DFT results

[r2SCAN with HSE06 band edges] GaAl7N8 (Cm), Fe on Al's site, an ordered alloy, on the 2a site with 4 N neighbours at a mean 1.90 Å, in the growth that favours it most, with chemical potentials relative to the elements of -0.09 eV for Fe and -2.23 eV for Al (remark: not checked against measurements): defect formation energy of the +2 charge state for EF at the valence band edge = 0.34 eV, defect formation energy of the +1 charge state for EF at the valence band edge = 0.54 eV, defect formation energy of the 0 charge state for EF at the valence band edge = 1.43 eV, defect formation energy of the -1 charge state for EF at the valence band edge = 5.05 eV, defect formation energy of the -2 charge state for EF at the valence band edge = 10.58 eV, ΔHf (EF = E_VBM + Eg/2) = 1.43 eV
[r²SCAN] NiSi2 (Fm-3m), unsupported 0.62-nm-thick nanosheet with (111) faces, made, 6 atomic planes, both sides ending in Si 0.78 Å above the adjacent Ni plane as cut, ordered H overlayer adsorbed on the upper side at 8 atoms nm⁻², current in the [10-1] direction at 300 K (remark: not checked against measurements; magnetic here, unlike the bulk, perhaps spuriously; for the clean film: a slightly lower magnetic state may exist): ballistic conductance ratio G/G_clean (same crystallographic direction) = 0.828
[r2SCAN+rVV10] polar orthorhombic (Pca21) Hf0.5Zr0.5O2 with Sr on 3.12% of the cation sites and compensating vacancies on 1.56% of the O sites, (001) film at +1% biaxial strain, one quasi-random Zr16Hf15SrO63 cell, single domain, axis 1 the long one and 3 along the polarization as counted from fluorite (remark: not checked against measurements): elastic constant C11 = 326 GPa, elastic constant C22 = 368 GPa, elastic constant C33 = 358 GPa, elastic constant C23 = 114 GPa, elastic constant C13 = 96 GPa, elastic constant C12 = 116 GPa
[HSE06+rVV10 on r2SCAN+rVV10 geometries] one Zr atom on free-standing graphene with a single C vacancy whose 3 rim atoms are replaced by N (remark: not checked against measurements; leaving the opening costs more): penetration barrier through the sheet from the landing site = 2.21 eV
[a mean-field microkinetic model on RPBE//rev-vdW-DF2 (worse than guessing on published processes)] Ru deposition on an Ru(10-11) substrate by thermal ALD with sequential exposures to RuO4 and then Si2H6, doses: 10 Pa for 2 s then 100 Pa for 10 s, with 5 s purges (remark: this model missed its lab check; no growth of Ru, with solid SiO2 favoured; that may be false, as this functional puts deposition too far uphill): net number of Ru atoms deposited per unit area per cycle at 100 °C = 0.00 atoms/nm², net number of Ru atoms deposited per unit area per cycle at 200 °C = 0.00 atoms/nm²
[HSE06] single H trapped at an O vacancy in amorphous In–Zn–O with an In:Zn cation ratio of 1:5, average of 4 sites, each surrounded by 1 In + 3 Zn (remark: a learned potential made the glass; not checked against measurements; leaves out levels buried in the valence band; some of its traps are shallow in r2SCAN, and may ionise in a larger cell): Ed − EC (filled KS defect level), q = -1 = -0.55 eV
[r²SCAN] bulk Ge (Fd-3m) containing C_Ge defects at a site fraction of 0.781% (3.4×10²⁰ cm⁻³), ordered neutral dopants, r2SCAN lattice parameters of the pristine host, site symmetry -43m (remark: not checked against measurements): mean nearest-neighbour distance of carbon = 2.121 angstrom, off-site displacement of the carbon atom = 0.00 angstrom, average first-nearest-neighbor (1NN) distance at the host site prior to substitution = 2.458 angstrom
[r²SCAN] a-InZnO (In:Zn = 1:1), O vacancy holding one H (charge -1; with two electrons trapped on metals) (remark: not checked against measurements; a learned potential made the glass; without the cell's charged background, about 0.2 eV higher per unit of positive charge; with the core hole its sign may differ; most sites may ionize in a larger cell; some sites aren't minima in HSE06; most sites are probably less stable than at charge +1): mean of 5 per-site averages of the initial-state O 1s XPS binding energy shift for oxygen within 4 Å of the defect, with respect to the same atoms in its absence = -0.06 eV, O 1s core-level shift ΔEB in the initial-state approximation, averaged over all O within 4 Å of the defect and referenced to those atoms without the defect (lowest value among 5 sites) = -0.17 eV, defect-induced change in the average initial-state 1s binding energy of the same oxygen atoms within 4 Å of the defect (maximum across 5 sites) = 0.01 eV
[HISS] F on O's site in amorphous Ga-Zn oxide (Ga:Zn = 1:1), at an O site originally bonded to Ga at 1.88 Å, Ga at 1.88 Å, Ga at 1.97 Å (remark: a learned potential made the glass; not checked against measurements; one site in one model): transition level ε(+/−) measured down from the CBM = 0.26 eV
[r2SCAN with a full core hole] a-In–Ga–Zn–O with cation ratio In:Ga:Zn = 4:2:3, O atom (neighbours Zn at 1.94 Å (which has 4 O), In at 2.05 Å (5 O), In at 2.16 Å (5 O)), no defects, quench #1, broadening = 1 eV, energy calibrated to expt. ZnO peak (remark: not checked against measurements; a learned potential made the glass): oxygen K-edge photoabsorption cross section at peak 1 of 3 = 0.98 Mb, O K-edge XAS intensity at the top of peak 2 of 3 (as a cross section) = 0.88 Mb, σ_peak (O K-edge XAS, peak 3 of 3) = 0.72 Mb
[ωB97M-V//PBE0-D3(BJ)] gas-phase reaction SeH(iPr) → SeH2 + propene (remark: not checked against measurements): enthalpy of activation, ΔH‡, at T = 298 K for one step = 249.9 kJ/mol, ΔG‡ (298 K, 1 bar), one step = 248 kJ/mol, ΔG‡ (500 K, 1 bar), one step = 246 kJ/mol, ΔG‡ (700 K, 1 bar), one step = 245 kJ/mol
[ωB97M-V//ωB97X-D3(BJ)] gaseous WOBr3, name: tribromooxotungsten (remark: not checked against measurements): vertical ionization energy = 8.32 eV, adiabatic ionization potential = 7.96 eV, electron affinity at the fixed neutral geometry = 2.34 eV, adiabatic electron affinity (EA_a) = 2.70 eV, vertical detachment energy of the anion = 2.98 eV
[transition-state theory on r2SCAN+rVV10] bare W(110), reaction Si(nBu)(OH)3 → C4H11O3Si* + H* (by C-H scission; Si(nBu)(OH)3 = butyltrihydroxysilane), 1.13 nm² cell, gas at 10 Pa (remark: this method missed its lab check on sticking probabilities; crowded by its periodic images; the adsorbed molecule has a nearly broken bond; with estimated vibrations): log₁₀ of the Arrhenius prefactor for the surface reaction starting from the adsorbed state, in s⁻¹, at 250 °C = 13.4, log10 k_fwd (k_fwd in s⁻¹, adsorbed reactant) at 250 °C = 6.1
[ωB97M-V//ωB97X-D3(BJ)] gas-phase dissociation SiMe3(OEt) → SiMe2(OEt) + CH3 (remark: not checked against measurements): 0 K bond dissociation energy = 4.06 eV
[r2SCAN+rVV10] borophosphosilicate glass (Si28B6P4O75, B:P:Si = 3:2:14), reaction P-O + HF → P-F + H-O of one molecule with one P-O bond, one representative bond, r = 1.56 Å, attacked atom P (neighbors O ×4), leaving atom O (neighbors P ×1, Si ×1, bond angle 151°) (remark: the glass is a bond-switching model): zero-point contribution to the precursor-state energy (referenced to the gas-phase molecule and pristine glass) = 0.07 eV, ZPE correction to the reaction energy (from the gas-phase molecule and pristine glass) = 0.11 eV
[DD-RSH-CAM] In4AsP3 (P-43m), Ti interstitial (Ti_i), ordered phase of the alloy (remark: a lower state may be missing; less sure for a partly filled d or f shell; this method missed its lab check): transition level ε(3+/2+) measured from the VBM = 0.38 eV, transition level ε(3+/2+) measured down from the CBM = 0.80 eV